Compound & Method & Remark & Result \\
\hline
Si₂* cracking to 2 atomic Si* on an Al₃Sc(111) slab with an Al/Sc mixed termination & harmonic transition-state theory on RPBE//rev-vdW-DF2 & the saddle has no imaginary mode on a rigid slab; the barrier may be too low, as DFT didn't follow the whole path & log10 of the forward rate constant in s⁻¹ (200 °C) 12.3; log10 of the forward rate constant in s⁻¹ (300 °C) 12.4; log10 of the forward rate constant in s⁻¹ (400 °C) 12.5; log10 of the backward rate constant in s⁻¹ (300 °C, per site at unit coverages) 6.6 \\
conversion of adsorbed Al(CH₃)₂ and adsorbed TiF₄ into adsorbed Al(CH₃)₂F and adsorbed TiF₃ on Al-terminated Al₃Ti(110) & harmonic transition-state theory on rev-vdW-DF2 & this method missed its lab check on barriers; the saddle has no imaginary mode on a rigid slab & log10 of the forward rate constant in s⁻¹ (200 °C, per site at unit coverages) 6.0; log10 of the forward rate constant in s⁻¹ (300 °C, per site at unit coverages) 7.2; log10 of the forward rate constant in s⁻¹ (400 °C, per site at unit coverages) 8.0; log10 of the backward rate constant in s⁻¹ (300 °C, per site at unit coverages) 10.9 \\